| crystal | symmetry | functional | result |
|---|---|---|---|
| monoclinic strontium silver gold germanide Sr2AgAu6Ge | C2/m, no. 12 | r2SCAN meta-GGA | bare Drude plasma energy 3.79 eV; smallest principal value of unscreened ħω_p 2.76 eV; −Re(ε)/Im(ε) at a wavelength of 633 nm 0.67; percentage of solar radiation absorbed by an opaque slab 35 %; visible light transmittance of a 10 nm film 31 %; bandwidth of hyperbolic dispersion 0.00 eV |
| tetragonal LaRhCuSn2 intermetallic | P4/nmm, no. 129 | r2SCAN meta-GGA | bare Drude plasma energy 4.10 eV; smallest principal value of unscreened ħω_p 3.90 eV; lowest plasmon energy 13.04 eV; −Re(ε)/Im(ε) at a wavelength of 633 nm 0.11; percentage of solar radiation absorbed by an opaque slab 42 %; visible light transmittance of a 10 nm film 26 % |
| orthorhombic TaNb12Rh3 intermetallic | Pmmm, no. 47 | r2SCAN meta-GGA | bare Drude plasma energy 3.20 eV; smallest principal value of unscreened ħω_p 2.56 eV; lowest plasmon energy 10.45 eV; −Re(ε)/Im(ε) at a wavelength of 633 nm 0.19; percentage of solar radiation absorbed by an opaque slab 32 %; visible light transmittance of a 10 nm film 12 % |
| hexagonal La3NiAl5 intermetallic | P-62m, no. 189 | r2SCAN meta-GGA | bare Drude plasma energy 2.41 eV; smallest principal value of unscreened ħω_p 2.33 eV; lowest plasmon energy 12.98 eV; percentage of solar radiation absorbed by an opaque slab 43 %; visible light transmittance of a 10 nm film 19 %; bandwidth of hyperbolic dispersion 0.00 eV |
| tetragonal Er2Mg3Ru intermetallic | P4/mmm, no. 123 | r2SCAN meta-GGA | bare Drude plasma energy 4.91 eV; lowest plasmon energy 12.39 eV; −Re(ε)/Im(ε) at a wavelength of 633 nm 0.58; percentage of solar radiation absorbed by an opaque slab 33 %; visible light transmittance of a 10 nm film 23 %; bandwidth of hyperbolic dispersion 0.00 eV |
| orthorhombic MgAgAl intermetallic | Pnma, no. 62 | r2SCAN meta-GGA | bare Drude plasma energy 5.83 eV; smallest principal value of unscreened ħω_p 5.38 eV; lowest plasmon energy 10.63 eV; −Re(ε)/Im(ε) at a wavelength of 633 nm 0.16; percentage of solar radiation absorbed by an opaque slab 30 %; visible light transmittance of a 10 nm film 15 % |
| CaRu2Ga3 | P6/mmm | r2SCAN meta-GGA | bare Drude plasma energy 3.78 eV; smallest principal value of unscreened ħω_p 2.58 eV; lowest plasmon energy 5.46 eV; percentage of solar radiation absorbed by an opaque slab 48 %; visible light transmittance of a 10 nm film 34 %; bandwidth of hyperbolic dispersion 0.00 eV |
| cubic ScRuIrAl intermetallic | F-43m, no. 216 | r2SCAN meta-GGA | bare Drude plasma energy 5.41 eV; lowest plasmon energy 18.92 eV; percentage of solar radiation absorbed by an opaque slab 46 %; visible light transmittance of a 10 nm film 28 %; average interband ε₂ between 800 and 2500 nm 20 |